First-principles data

Calculations on one V atom on free-standing monolayer 1H-WS2 with two neighbouring S vacancies in the upper face (where it lands from below) with r2SCAN+rVV10 (remark: this method missed its lab check) yield a z (mid-plane of the sheet = 0) of -2.98 angstrom.
Calculations on lone potassium atom on a free-standing one-layer 1T-ZrS<sub>2</sub> membrane with one missing S atom in the top face (activated state for permeation through the membrane) with r2SCAN+rVV10 yield a z (mid-plane of the sheet = 0) of -0.83 angstrom, a net Bader charge of K of 0.79 e, a shortest K–S distance d<sub>min</sub> of 2.80 angstrom, a shortest K–Zr distance d<sub>min</sub> of 3.60 angstrom and an energy penalty for distorting the sheet of 3.94 eV.
Calculations on one Ru atom on free-standing monolayer 1H-MoSe2 with O in place of one Se of the upper face (where it lands from below) with r2SCAN+rVV10 (remark: this method missed its lab check) yield a z (mid-plane of the sheet = 0) of -2.77 angstrom.
Calculations on one Ar atom on free-standing monolayer 1H-MoS2 with two neighbouring S vacancies in the upper face (in its physisorption well on the upper side) with r2SCAN+rVV10 yield a height above the sheet's mid-plane of 4.07 Å, a lateral dist. to defect center of 1.64 angstrom, a net Bader charge of argon of -0.01 e, a minimum guest-to-sheet argon–sulfur distance r<sub>min</sub> of 3.85 angstrom, a minimum guest-to-sheet argon–molybdenum distance r<sub>min</sub> of 4.39 angstrom and a largest sheet-atom displacement of 0.00 angstrom.
With r2SCAN+rVV10, we obtain for one Au atom on free-standing monolayer 1H-MoS<sub>2</sub> with one S vacancy in the top face, under 6% biaxial tensile strain (adsorbed from above) (remark: this method missed its lab check) a z (mid-plane of the sheet = 0) of 1.71 angstrom.
With r2SCAN+rVV10, we obtain for one Au atom on free-standing monolayer 1H-WS2 with two neighbouring S vacancies in the upper face (where it lands from above) (remark: this method missed its lab check) a z (mid-plane of the sheet = 0) of 1.93 angstrom.
With r2SCAN+rVV10, we obtain for one Ir atom on free-standing monolayer 1T-PtSe2 with one Pt vacancy (at the transition state for passing through) (remark: the highest hop lies on one face, not in the crossing) a z (mid-plane of the sheet = 0) of 1.61 angstrom, a net Bader charge of Ir of 0.17 e, a Hirshfeld spin moment of Ir of 0.09 μ_B, a total magnetic moment of 1 μ_B, a shortest Ir–Se distance d<sub>min</sub> of 2.28 angstrom and an energy penalty for distorting the sheet of 2.38 eV.
Calculations on single Ir atom on freestanding GaSe monolayer with one Se vacancy in the top Se layer (activated state for permeation through the membrane) with r2SCAN+rVV10 yield a z (mid-plane of the sheet = 0) of -3.66 angstrom, a net Bader charge of Ir of 0.09 e, a shortest Ir–Se distance d<sub>min</sub> of 2.43 angstrom and an energy penalty for distorting the sheet of 0.90 eV.
Calculations on single Co atom on freestanding GaSe monolayer with one Se vacancy in the top Se layer (activated state for permeation through the membrane) with r2SCAN+rVV10 yield a z (mid-plane of the sheet = 0) of -1.51 angstrom, a net Bader charge of Co of 0.24 e, a Hirshfeld spin moment of Co of 1.24 μ_B, a total magnetic moment of 1 μ_B, a shortest Co–Ga distance d<sub>min</sub> of 2.33 angstrom and a shortest Co–Se distance d<sub>min</sub> of 2.44 angstrom.
Calculations on one O atom on free-standing monolayer 1H-MoS2 with O in place of one S of the upper face (transition-state structure for through-plane transport) with r2SCAN+rVV10 (remark: bonds of the sheet break open; changing places with one of the sheet's atoms may be far easier) yield a height above the sheet's mid-plane of -0.95 Å, a net Bader charge of oxygen of -0.95 e, a magnetic moment in the PAW sphere of O of 0.00 μB, a minimum guest-to-sheet oxygen–molybdenum distance r<sub>min</sub> of 1.93 angstrom, a largest sheet-atom displacement of 0.76 angstrom and a ΔE<sub>def</sub> of the membrane of 2.83 eV.
Calculations on single Mn atom on unsupported 1H-phase WS<sub>2</sub> monolayer with one substitutional O at an upper-face S site (adsorbed from below) with r2SCAN+rVV10 (remark: this method missed its lab check) yield a z (mid-plane of the sheet = 0) of -3.26 angstrom.
With r2SCAN+rVV10, we obtain for single K atom on freestanding InSe monolayer with one Se vacancy in the top Se layer (adsorbed from above) (remark: this method missed its lab check) a z (mid-plane of the sheet = 0) of 4.59 angstrom.